| Compound | Symmetry | System | Method | Remark | Result |
|---|---|---|---|---|---|
| Ge(100)-2×1 surface saturated with H–Ge–Ge–OH dimers, all oriented the same way within a row | - | Cl atom (in Cl3Hf; bonded to Hf; one of 3 alike) of reacted HfCl4 (split into Cl3HHfO (with OH from the slab, on O) and Cl (on Ge)), coverage = 0.78/nm2 | r²SCAN on r²SCAN+rVV10 geometries | other products may be lower | initial-state Bader charge of Cl (no core hole) -0.63 e; QTAIM charge of Cl in the presence of the core hole, including the hole's charge 0.10 e; core-hole-induced increase in the adsorbate's Bader electron count (overestimates CT) 0.20; highest minus lowest initial-state Cl 2p3/2 core-level shift (CLS) among like atoms 0.68 eV |
| a 3-atom Zn cluster on bare tetragonal W2N(001), of the β-Mo2N type | - | unreacted with the surface | RPBE | the same calculation in r2SCAN+rVV10 missed its lab check; the surface is metastable, as it has a lower form | total energy difference, heaped or upright configuration minus flat-lying configuration 1.11 eV |
| short-circuited Ru(0001)/Pca2_1-Hf0.5Zr0.5O2(111)/Ru(0001) heterostructure | - | 6 cation planes thick, ordered alloy, hcp Ru strained to fit the film, abrupt single-domain model, polarization counted from cubic fluorite, with Mo in place of all the outermost cations and 1 O added for each outermost cation at its top interface | LDA on r²SCAN+rVV10 geometries | not checked against measurements | ΔE (Pup state minus P_down state) -0.78 J/m2 |
| β-Si3N4(0001) with 6.0 NH2/nm² and 6.0 NH/nm² | - | band of the antisymmetric N-B stretch of BH2 bonded to B and N (2 modes per cell) at the reacting site after the step N-H* + B2H6 → N-B2H5* + H2, supercell cross-section 1.5 nm² | rev-vdW-DF2 | such values missed their lab check in r2SCAN+rVV10; the product may have lower forms | mean harmonic wavenumber weighted by IR intensity 720 cm^-1 |
| gaseous TaBr2Cl3 | - | - | ωB97X-D3(BJ) | - | molecular dipole moment 0.17 D |
| Si(100)-2×1 surface saturated with H–Si–Si–OH dimers, all oriented the same way within a row | - | C atom (in a molecule with no bond to the surface; bonded to 3 C) of intact adsorbed benzaldehyde, coverage = 0.85/nm2 | r²SCAN on r²SCAN+rVV10 geometries | the surface is metastable, as it has a lower form; at best metastable, as a reacted form is lower | initial-state Bader charge of C (no core hole) -0.06 e |
| a-InGaO (In:Ga = 2:1) | - | In atom (bonded to 6 O; 3.60 Å from the defect) at an O vacancy with one H 4.3 Å away (charge -1; as H on metal; the missing O was bonded to 2 In and 1 Ga; the metals nearest to the vacant site are In at 1.8 Å, In at 2.0 Å, In at 2.2 Å, In at 2.3 Å and In at 3.8 Å) | r²SCAN | not checked against measurements; a learned potential made the glass; it may ionize in a larger cell; metals trap two of the electrons, and in HSE06 such forms are almost never as stable as charge +1; without the cell's charged background, about 0.2 eV higher per unit of positive charge; with the core hole its sign may differ | initial-state contribution to the In 1s binding energy shift from the average over In atoms in the defect-free film -0.65 eV; ΔEB(In 1s, initial state) with respect to the same site in the defect-free cell -0.12 eV |
| Al (aluminum) | No. 225 | boron interstitial at a coherent twin boundary (CTB) lying on (111) | PBEsol on rescaled r²SCAN geometries (VASP) | not checked against measurements | segregation energy for the most stable site in the planar fault, with negative values meaning binding -0.235 eV |